{"formula": "BeGeTi", "sg": "P63/mmc, No. 194", "xc": "phonons alone in r2SCAN, at 300 K", "electronic mean free path ℓ at T = 300 K calculated with r²SCAN [nm]": 15.6}
{"formula": "LaPtSi2", "sg": "Cmcm, No. 63", "xc": "phonons alone in r2SCAN, at 300 K", "electronic mean free path ℓ at T = 300 K calculated with r²SCAN [nm]": 9.4}